## TaNi2Cu (I-4m2)
r2SCAN results
bulk resistivity at room temperature: 77 μΩ-cm

## rhombohedral LaNi2Mg (R-3m, no. 166)
r2SCAN results
bulk resistivity at room temperature: 31 μΩ-cm